First-principles data

According to transition-state theory on r²SCAN+rVV10, the reaction Si-O + HCl → Si-Cl + H-O of one molecule with one Si-O bond in OSG network (SiCOH) of composition Si22C22O33H66 with as many CH3 groups as silicon atoms (attack on Si bonded to 3 O and 1 C, cleaving one typical 1.63 Å bond to O that bridges 2 Si at 133°) (remark: not checked against measurements; the glass is a bond-switching model; rough, as the saddle's unstable mode wasn't resolved; no tunnelling or back reaction) has a log10(A/s⁻¹) at 25 °C (ZPE term included in A) of 11.2, a log10 of the rate constant in s⁻¹ from the pre-reaction complex at 400 °C of 2.2, a log₁₀ k_eff (effective rate per bond in s⁻¹, equilibrium with 1 bar gas, 400 °C) of -4.8, a log10(A/s⁻¹) at 400 °C (ZPE term included in A) of 11.7, a log10 of the rate constant in s⁻¹ from the pre-reaction complex at 900 °C of 6.4 and a log₁₀ k_eff (effective rate per bond in s⁻¹, equilibrium with 1 bar gas, 900 °C) of -0.5.
At the transition-state theory on r²SCAN+rVV10 level, the ligand transfer F* + Hhfac → hfac* + HF, which hands hfac to a top Y atom (originally bonded to 8 F) on YF3(010) (simulation cell with a 1.66 nm² cross-section parallel to the surface) (remark: this method missed its lab check on barriers; the products lie above the transition state) shows a common logarithm of the reaction frequency per free site in s⁻¹ at 350 °C, gas supplied at 1 Torr of 4.1, a log10(k/s⁻¹) from the adsorbed state at 150 °C of 5.5, a log10(k/s⁻¹) from the adsorbed state at 250 °C of 7.0 and a log10(k/s⁻¹) from the adsorbed state at 350 °C of 8.0.
According to r2SCAN meta-GGA, an O atom (bonded to 2 In and 1 Ga; 2.55 Å from the defect) at an O vacancy (charge +2; the missing O was bonded to 2 In and 1 Ga; nearest metals In at 2.2 Å, Ga at 2.3 Å, Zn at 2.8 Å and In at 3.3 Å) in amorphous InGaZnO4 of low density (4.75 g/cm³) (remark: such values missed their lab check; a learned potential made the glass; includes a lasting rearrangement of the glass) has a C_Q(¹⁷O) of 6.30 MHz and an EFG asymmetry parameter η of 0.17.
At the HSE06 ΔSCF on r²SCAN+rVV10 geometries level, an Al atom (in C3H9AlNO; bonded to O and N, and to 3 N of the surface) of the adsorbed product of the step N-AlMe(OiPr)* + NH3 → N-Al(NH2)(OiPr)* + CH4 (earlier: AlMe2(OiPr) monomer binds at N-H and loses Me as CH4) on β-Si3N4(0001) (6.0 NH2/nm², 6.0 NH/nm²) (adsorbate coverage of 0.67 per nm²) (remark: its lab check passed, but had no case like this; its calibration, in a metal, may not carry over; the product may have lower forms) shows an Al 2p3/2 core ionization energy (relative to the vacuum level of the surface with no adsorbate, calibrated using one experimental peak) of 77.41 eV.
At the transition-state theory with Eckart tunneling on CCSD(T)//ωB97X-D3(BJ) level, the reaction SnCl4(g) + Si2H6(g) → Sn(SiH3)Cl3(g) + SiH3Cl(g) (remark: not checked against measurements; its basis overbinds saddles with such heavy atoms, so the barrier is probably too low) shows a log₁₀ of the rate coefficient in cm³ molecule⁻¹ s⁻¹ at 100 °C in the high-pressure limit of -39.7, a log₁₀ of the rate coefficient in cm³ molecule⁻¹ s⁻¹ at 200 °C in the high-pressure limit of -34.3, a log₁₀ of the rate coefficient in cm³ molecule⁻¹ s⁻¹ at 300 °C in the high-pressure limit of -30.7 and a log₁₀ of the rate coefficient in cm³ molecule⁻¹ s⁻¹ at 400 °C in the high-pressure limit of -28.2.
According to one-shot HSE06 on r²SCAN+rVV10 orbitals and geometries, an antipolar Pbca ZrO2 (211) slab in vacuum (5 cation layers) (planes indexed in a 10.1 × 5.3 × 5.1 Å lattice, strained by -1.5% along both in-plane axes, bare surfaces) (remark: not checked against measurements; the k-mesh can miss a band edge) has an E_ea relative to the bulk conduction-band edge (mean of both sides) of 2.73 eV.
According to optB88-vdW//rev-vdW-DF2, HCHO* decomposition to CH2* + O* on the Si termination of C49-TiSi2(021) in the a < c < b cell setting (remark: the same calculation in rev-vdW-DF2 missed its lab check) has a TS energy vs. gas-phase reactant of -1.37 eV.
According to transition-state theory on ωB97M-V//r²SCAN+rVV10, the reaction InCH3(g) + H* → InH(CH3)* (insertion in a surface bond) at a surface P atom on H-covered 2×2 GaP(001) surface (dimers with one H each, 1.18 nm² simulation cell) (remark: not checked against measurements) has a log10 of the number of barrier crossings per second per free site from the gas at 1 Torr, 400 °C of 0.0, a log10 of the number of barrier crossings per second per free site from the gas at 1 Torr, 550 °C of 0.5, a log10 of the number of barrier crossings per second per free site from the gas at 1 Torr, 700 °C of 0.9, a log10(k/s⁻¹) from the adsorbed state at 400 °C of 6.5, a log10(k/s⁻¹) from the adsorbed state at 550 °C of 7.7 and a log10(k/s⁻¹) from the adsorbed state at 700 °C of 8.5.
At the TASK level, As on Ga's site near the interface of Al2O3 on As-terminated In0.5Ga0.5As(001) (2.2 Å into the In0.5Ga0.5As from interface 2, the lower As-terminated (001) face of In0.5Ga0.5As against Al2O3, at a site bonded to 4 As) (remark: one site in one model; includes a wider rearrangement of the stack; the same calculation in HSE06 missed its lab check) shows a +2/+1 trap level above the In0.5Ga0.5As valence band edge of 0.06 eV.
According to ωB97X-V, the transition state (TS) of WCl5(g) + cyclo[CH2SiH2CH2SiH2](g) → W(CH2SiH2CH2SiH2Cl)Cl4(g) (doublet path; second reactant: a molecular model of a carbosilane ring of two Si; surface modeled: a low-k organosilicate) has a bond-breaking W···Cl distance of 2.35 Å, a W-Cl Mayer bond order (breaking bond) of 0.95, a bond-breaking Si···C distance of 2.24 Å, a Si-C Mayer bond order (breaking bond) of 0.52, an incipient W–C bond distance of 2.27 Å and a BO_Mayer(W–C) of the forming bond of 0.69.
According to ωB97X-D3(BJ), the transition state of the gas-phase abstraction Ru(CH2CHCHCH2)(PhEt) + OH → Ru(cyclo[C(CHCH3)CHCHCHCHCH])(CH2CHCHCH2) + H2O (doublet path; PhEt: ethylbenzene) has an imaginary frequency ν‡ (absolute value) of 1532 cm-1, an internuclear distance R(Ru–O) of the additional bond between the two reactant fragments of 2.12 Å, a Ru-O Mayer bond order (extra bond between the reactants) of 0.45, a total Hirshfeld charge of the reactant 1 fragment of 0.17 e and a net spin population on the first reactant fragment of 0.94.
According to B2GP-PLYP-D3(BJ)//ωB97X-D3(BJ), the gas-phase dissociative ionization e⁻ + GaH(OMe) → Ga(OMe) + H⁺ + 2 e⁻ (remark: not checked against measurements) has a minimum energy thermochemically required for the reaction at 0 K of 14.56 eV.